DFT results

According to r²SCAN molecular dynamics, the recoil ejection of HfF from the surface of fluorinated m-HfO2 (001) slab, 7.6 bridging F/nm², then 0.9/nm² O each exchanged for 2 F (E_recoil = 16.03 eV applied to HfF as a whole along the outward surface normal, 3 Hf-O and 3 Hf-F surface bonds, Hf 1.70 Å below the topmost atom, 1.06 nm² cell, 0 K, single trajectory, desorbing fragment = kicked atoms and any ligands dragged along, minus those lost) (remark: may be off, as the trajectory didn't conserve energy well) has a rise of the departing fragment at 140.45 fs of 3.53 angstrom, a rise of the departing fragment at 171.56 fs of 4.04 angstrom, a rise of the departing fragment at 201.56 fs of 4.52 angstrom, a rise of the departing fragment at 231.56 fs of 5.00 angstrom, a rise of the departing fragment at 266.17 fs of 5.53 angstrom and a rise of the departing fragment at 303.17 fs of 6.03 angstrom.